HSE06 on r2SCAN+rVV10 geometries run on Pbcn ZrO2 (010) slab in vacuum (4 cation layers), indices defined for lattice constants 5.0, 5.6, 5.2 Å, nothing adsorbed (remark: this method missed its lab check; the Pbcn crystal isn't quite a minimum; it may have no barrier to the lower form; only metastable; the k-mesh can miss a band edge) finished: ionisation energy from the bulk band edge (mean of both faces) = 5.83 eV
r2SCAN+rVV10 run on a free-standing (111) film of 5 cation layers cut from polar orthorhombic (Pca21) Hf0.5Zr0.5O2, polar axis c, Hf and Zr in alternate planes, with 2 H2O taken up on each face per 45 Å² cell (remark: the same calculation in HSE06 missed its lab check; sensitive to the arrangement of H; the k-mesh can miss a band edge) finished: ionisation energy from the bulk band edge (polarisation's positive face) = 6.49 eV, IP (bulk VBM, P⁻ surface) = 7.92 eV
r2SCAN+rVV10 run on a free-standing (111) film of 5 cation layers cut from polar orthorhombic (Pca21) HfO2, polar axis c, with 1 × (OH⁻ added on the positive face and H⁺ added on the negative face) per 45 Å² cell (remark: not checked against measurements; sensitive to the arrangement of H; the k-mesh can miss a band edge) finished: ionisation potential at the positive polar surface = 6.51 eV, ionisation energy I of the surface with negative bound charge = 6.02 eV, electron affinity of the positive polar surface = 2.06 eV, electron affinity of the negative polar surface = 1.57 eV, calculated Eg (counting any surface states) = 4.45 eV